{"formula": "Hf2 In1 Ti1", "sg": "P4/mmm, tetragonal", "xc": "DFT (r2SCAN)", "real permittivity ε′ at 633 nm": -1.9, "imaginary part of the dielectric function at 633 nm": 24}
{"formula": "Ba1 Si1 Sr1", "sg": "Pnma, orthorhombic", "xc": "r2SCAN shifted to the HSE06 gap", "refractive index na at 589 nm": 4.06, "b-axis refractive index at 589 nm": 3.80, "index of refraction for c-polarized light (589 nm)": 3.91}
{"formula": "Cu2 S4 Ti1 Tl2", "sg": "P4_2/mcm, tetragonal", "xc": "DFT (r2SCAN)", "Vzz at the Tl nucleus [×10²¹ V/m²]": 2.36, "EFG asymmetry (Tl)": 0.23, "Vzz at the Cu nucleus [×10²¹ V/m²]": 1.60, "EFG asymmetry (Cu)": 0.60, "magnitude of e²qQ/h at the Cu site [MHz]": 8.54, "frequency of the uppermost Cu NQR line [MHz]": 4.52}
{"formula": "La4RhIrSe2", "sg": "P2/m", "xc": "r2SCAN+rVV10", "plasma energy [eV]": 3.54, "rms electron group velocity at EF [×10⁵ m/s]": 4.58, "bulk resistivity × electron mean free path [×10⁻¹⁶ Ω m²]": 19.0, "lowest plasma frequency ωp [eV]": 3.47, "largest principal value of ωp [eV]": 3.65, "figure of merit ρλ along the optimal transport axis [×10⁻¹⁶ Ω m²]": 16.3}